Computed values

HSE06 run on Ni6GeS2 in I4mm finished: sizes of the largest moments within atomic spheres (Ni) = 1.01 μB, sizes of the largest moments within atomic spheres (S) = 0.14 μB
HSE06 run on monoclinic Rb2NaMnO4 in P2_1/m finished: sizes of the largest moments within atomic spheres (Mn) = 1.56 μB
HSE06 run on monoclinic Ca2MnRuO6 in P2_1/m finished: sizes of the largest moments within atomic spheres (Mn) = 3.30 μB, sizes of the largest moments within atomic spheres (Ru) = 1.53 μB, sizes of the largest moments within atomic spheres (O) = 0.14 μB
HSE06 run on triclinic manganese(III) phosphate in P-1 finished: sizes of the largest moments within atomic spheres (Mn) = 3.27 μB
HSE06 run on RaFeTeO6 in P312 finished: sizes of the largest moments within atomic spheres (Fe) = 3.39 μB, sizes of the largest moments within atomic spheres (O) = 0.11 μB
HSE06 run on cubic Ba2TiIrO6 in Fm-3m finished: sizes of the largest moments within atomic spheres (Ir) = 0.46 μB
HSE06 run on cubic V2SiO4 in Fd-3m finished: sizes of the largest moments within atomic spheres (V) = 2.15 μB
HSE06 run on rhombohedral BiRuF6 in R-3 finished: sizes of the largest moments within atomic spheres (Ru) = 0.67 μB
HSE06 run on tetragonal Sr2CrNpO6 in I4/m finished: sizes of the largest moments within atomic spheres (Cr) = 2.44 μB, sizes of the largest moments within atomic spheres (Np) = 1.78 μB
HSE06 run on Rb2YMg3F12 in R-3m finished: sizes of the largest moments within atomic spheres (F) = 0.16 μB
HSE06 run on orthorhombic rubidium tetrafluoroferrate(III) in Pbcm finished: sizes of the largest moments within atomic spheres (Fe) = 4.05 μB, sizes of the largest moments within atomic spheres (F) = 0.12 μB
HSE06 run on monoclinic NaUCl5 in C2/c finished: sizes of the largest moments within atomic spheres (U) = 1.86 μB